Within the Boltzmann equation for a metal (on r2SCAN's electron-phonon coupling, with PBEsol's spin-orbit correction), LuPt [Pnma] is found to have an electronic mean free path ℓ at T = 300 K from r²SCAN, with any spin–orbit coupling correction included of 7.5 nm, a ρ_ph(300 K) from r2SCAN with any SOC correction of 25.40 micro-ohm cm, a ρ(300 K) for 8 nm × 8 nm wire (r2SCAN, SOC-corrected where applicable) of 32.2 micro-ohm cm, an electron mean free time in the Drude model at 300 K of 13.4 fs, a maximum-to-minimum directional resistivity ratio from r2SCAN with any spin-orbit coupling correction of 2.05 and a phonon-limited resistivity at 300 K along the most conductive direction (r2SCAN, with any spin-orbit correction) of 18.64 micro-ohm cm.
Within the Boltzmann equation for a metal (on r2SCAN's electron-phonon coupling, with PBEsol's spin-orbit correction), PtTe [R-3m] is found to have an electronic mean free path ℓ at T = 300 K from r²SCAN, with any spin–orbit coupling correction included of 8.8 nm, a ρ_ph(300 K) from r2SCAN with any SOC correction of 15.39 micro-ohm cm, a ρ(300 K) for 8 nm × 8 nm wire (r2SCAN, SOC-corrected where applicable) of 24.9 micro-ohm cm, an electron mean free time in the Drude model at 300 K of 10.8 fs, a maximum-to-minimum directional resistivity ratio from r2SCAN with any spin-orbit coupling correction of 2.41 and a phonon-limited resistivity at 300 K along the most conductive direction (r2SCAN, with any spin-orbit correction) of 12.39 micro-ohm cm.
Within the Boltzmann equation for a metal (on r2SCAN's electron-phonon coupling, with PBEsol's spin-orbit correction), Zr5CuSb3 [P63/mcm] is found to have an electronic mean free path ℓ at T = 300 K from r²SCAN, with any spin–orbit coupling correction included of 5.8 nm, a ρ_ph(300 K) from r2SCAN with any SOC correction of 45.21 micro-ohm cm, a ρ(300 K) for 8 nm × 8 nm wire (r2SCAN, SOC-corrected where applicable) of 33.4 micro-ohm cm, an electron mean free time in the Drude model at 300 K of 13.1 fs, a maximum-to-minimum directional resistivity ratio from r2SCAN with any spin-orbit coupling correction of 3.61 and a phonon-limited resistivity at 300 K along the most conductive direction (r2SCAN, with any spin-orbit correction) of 23.42 micro-ohm cm.
Within phonons alone in r2SCAN, at 300 K, Er2Pd3In [P-3m1] is found to have an electronic mean free path ℓ at T = 300 K from r²SCAN, with any spin–orbit coupling correction included of 4.9 nm and a ρ_ph(300 K) from r2SCAN with any SOC correction of 32.24 micro-ohm cm.
Within phonons alone in r2SCAN, at 300 K, rhodium is found to have an electronic mean free path ℓ at T = 300 K from r²SCAN, with any spin–orbit coupling correction included of 7.7 nm and a phonon contribution to the electrical resistivity at 300 K of 4.58 micro-ohm cm. Experimentally, Rh (Fm-3m) has a resistivity of 4.5 μΩ cm (electrical conductivity).
Within the Boltzmann equation for a metal (on r2SCAN's electron-phonon coupling, with PBEsol's spin-orbit correction), Nb5W3 [P4/mmm] is found to have an electronic mean free path ℓ at T = 300 K from r²SCAN, with any spin–orbit coupling correction included of 7.4 nm, a phonon contribution to the electrical resistivity at 300 K of 10.74 micro-ohm cm, a ρ(300 K) for 8 nm × 8 nm wire (r2SCAN, SOC-corrected where applicable) of 16.9 micro-ohm cm, an electron transport relaxation time τ_tr at 300 K (Drude model, r2SCAN, incl. any SOC correction) of 9.4 fs, a maximum-to-minimum directional resistivity ratio from r2SCAN with any spin-orbit coupling correction of 1.86 and a phonon-limited resistivity at 300 K along the most conductive direction (r2SCAN, with any spin-orbit correction) of 9.09 micro-ohm cm.
Within the Boltzmann equation for a metal (on r2SCAN's electron-phonon coupling, with PBEsol's spin-orbit correction), dihafnium silicide [I4/mcm] is found to have an electronic mean free path ℓ at T = 300 K from r²SCAN, with any spin–orbit coupling correction included of 10.1 nm, a phonon contribution to the electrical resistivity at 300 K of 24.37 micro-ohm cm, a ρ(300 K) for 8 nm × 8 nm wire (r2SCAN, SOC-corrected where applicable) of 23.0 micro-ohm cm, an electron transport relaxation time τ_tr at 300 K (Drude model, r2SCAN, incl. any SOC correction) of 16.7 fs, a maximum-to-minimum directional resistivity ratio from r2SCAN with any spin-orbit coupling correction of 2.38 and a phonon-limited resistivity at 300 K along the most conductive direction (r2SCAN, with any spin-orbit correction) of 14.95 micro-ohm cm.
Nb2VB6 [P6/mmm] was studied in phonons alone in r2SCAN, at 300 K, where its electronic mean free path ℓ at T = 300 K from r²SCAN, with any spin–orbit coupling correction included equals 6.9 nm and its phonon contribution to the electrical resistivity at 300 K equals 11.70 micro-ohm cm.
Ti3SiN2 [P63/mmc] was studied in phonons alone in r2SCAN, at 300 K, where its electronic mean free path ℓ at T = 300 K from r²SCAN, with any spin–orbit coupling correction included equals 3.5 nm and its ρ_ph(300 K) from r2SCAN with any SOC correction equals 52.74 micro-ohm cm.
Within phonons alone in r2SCAN, at 300 K, Zr4GeN2 [Cmcm] is found to have an electronic mean free path ℓ at T = 300 K from r²SCAN, with any spin–orbit coupling correction included of 4.0 nm and a ρ_ph(300 K) from r2SCAN with any SOC correction of 57.73 micro-ohm cm.
Within phonons alone in r2SCAN, at 300 K, Sc2ZnSi2 [C2/m] is found to have an electronic mean free path ℓ at T = 300 K from r²SCAN, with any spin–orbit coupling correction included of 4.7 nm and a ρ_ph(300 K) from r2SCAN with any SOC correction of 56.28 micro-ohm cm.
Sc3SnB [Pm-3m] was studied in the Boltzmann equation for a metal (on r2SCAN's electron-phonon coupling, with PBEsol's spin-orbit correction), where its electronic mean free path ℓ at T = 300 K from r²SCAN, with any spin–orbit coupling correction included equals 11.2 nm, its ρ_ph(300 K) from r2SCAN with any SOC correction equals 59.28 micro-ohm cm, its ρ(300 K) for 8 nm × 8 nm wire (r2SCAN, SOC-corrected where applicable) equals 133.0 micro-ohm cm, its electron transport relaxation time τ_tr at 300 K (Drude model, r2SCAN, incl. any SOC correction) equals 36.6 fs, its maximum-to-minimum directional resistivity ratio from r2SCAN with any spin-orbit coupling correction equals 1.00 and its phonon-limited resistivity at 300 K along the most conductive direction (r2SCAN, with any spin-orbit correction) equals 59.28 micro-ohm cm.